DFT results

At the rev-vdW-DF2 level, an ordered monolayer of the carboxylic acid C7H5F9O2 (R-COOH → RCOO* + ½ H2, R = 1H,1H,2H,2H-perfluorohexyl) on bare Cu(100) substrate (2.63 molecules per square nanometre, with 1 in the computational cell) shows a number of gauche torsions along the tails, N_g of 0 per cell, an avg. no. of bonds to substrate of 3 per molecule and an average distance from the adsorbate's O to the surface Cu atoms it is bonded to of 2.09 angstrom.
According to rev-vdW-DF2, an ordered monolayer of the phosphonic acid C11H25O3P (R-PO(OH)2 → RPO3H* + ½ H2, R = undecyl) on bare Pt(111) (5 molecules per nm², 1 per cell) (remark: includes a rearrangement of the surface) has a number of gauche torsions along the tails, N_g of 0 per cell, an avg. no. of bonds to substrate of 2 per molecule and an average distance from the adsorbate's O to the surface Pt atoms it is bonded to of 2.17 angstrom.
At the rev-vdW-DF2 level, an ordered monolayer of the aminosilane C14H16F17NSi (O-H* + R-SiMe2(NMe2) → O-SiMe2R* + HNMe2, R = 1H,1H,2H,2H-perfluorodecyl) on hydroxyl-terminated α-Al2O3(1-102) (4.1 terminal + 4.1 bridging OH per nm²) (2.74 molecules per square nanometre, with 2 in the computational cell) shows a number of gauche torsions along the tails, N_g of 0 per cell, an avg. no. of bonds to substrate of 1 per molecule and an average distance from the adsorbate's Si to the surface O atoms it is bonded to of 1.65 angstrom.
At the rev-vdW-DF2 level, an ordered monolayer of the amine C12H27N (R-NH2 → RNH2*, R = dodecyl) on pristine (10-10) face of GaN (4.06 molecules per square nanometre, with 2 in the computational cell) (remark: protons moved, so the layer isn't quite the equation's product) shows a number of gauche torsions along the tails, N_g of 0 per cell, an avg. no. of bonds to substrate of 1 per molecule and an average distance from the adsorbate's N to the surface Ga atoms it is bonded to of 1.99 angstrom.
According to rev-vdW-DF2, an ordered monolayer of the phosphonic acid C12H27O3P (R-PO(OH)2 → RPO3H* + H*, R = dodecyl, H* on a surface anion) on bare MgO(100) (3.79 molecules per nm², 1 per cell) has a number of gauche torsions along the tails, N_g of 0 per cell, an avg. no. of bonds to substrate of 2 per molecule and an average distance from the adsorbate's O to the surface Mg atoms it is bonded to of 2.05 angstrom.
At the rev-vdW-DF2 level, an ordered monolayer of the alkyne C6H10 (R-C≡CH → RCC* + ½ H2, R = butyl) on bare Ta(110) substrate (4.35 molecules per square nanometre, with 1 in the computational cell) shows a number of gauche torsions along the tails, N_g of 0 per cell, an avg. no. of bonds to substrate of 6 per molecule and an average distance from the adsorbate's C to the surface Ta atoms it is bonded to of 2.24 angstrom.
At the rev-vdW-DF2 level, an ordered monolayer of the alcohol C4H10O (R-OH → RO* + ½ H2, R = butyl) on bare Ag(111) substrate (5.56 molecules per square nanometre, with 2 in the computational cell) shows a number of gauche torsions along the tails, N_g of 0 per cell, an avg. no. of bonds to substrate of 2.5 per molecule and an average distance from the adsorbate's O to the surface Ag atoms it is bonded to of 2.27 angstrom.
According to rev-vdW-DF2, an ordered monolayer of the thiol C11H22S (R-SH → RS* + ½ H2, R = undec-10-enyl) on bare Ir(111) substrate (4.49 molecules per square nanometre, with 2 in the computational cell) has a number of gauche torsions along the tails, N_g of 0 per cell, an avg. no. of bonds to substrate of 2.5 per molecule and an average distance from the adsorbate's S to the surface Ir atoms it is bonded to of 2.47 angstrom.
According to rev-vdW-DF2, an ordered monolayer of the phosphonic acid C8H19O3P (R-PO(OH)2 → RPO3H* + ½ H2, R = octyl) on uncoated W2N(001) in the tetragonal β-Mo2N structure type (3.64 molecules per square nanometre, with 2 in the computational cell) has a number of gauche torsions along the tails, N_g of 0 per cell, an avg. no. of bonds to substrate of 2.5 per molecule and an average distance from the adsorbate's O to the surface W atoms it is bonded to of 2.20 angstrom.
According to rev-vdW-DF2, an ordered monolayer of the silanetriol C4H12O3Si (O-H* + R-Si(OH)3 → O-Si(OH)2R* + H2O, R = butyl) on hydroxylated monoclinic ZrO2(-111), with 4.5 bridging OH per nm² (2.25 molecules per nm², 1 per cell) (remark: the silanes aren't cross-linked; protons moved, so the layer isn't quite the equation's product; includes a rearrangement of the surface) has a number of gauche torsions along the tails, N_g of 0 per cell, an avg. no. of bonds to substrate of 2 per molecule, a Si(molecule)–O(surface) bond length of 1.64 angstrom and an O(molecule)–Zr(surface) bond length of 2.18 angstrom.